First-principles data

We ran DFT-r2SCAN on monoclinic Nb3N4 (C2/c) (no spin) and found that its cell volume per atom is 11.5 Å^3/atom.
We ran DFT-r2SCAN on tetragonal YFeIr (P4_122) and found that its density is 10.76 g cm⁻³, its cohesion energy is 5.87 eV/atom and its total DOS at the Fermi energy is 0.691 per eV per atom.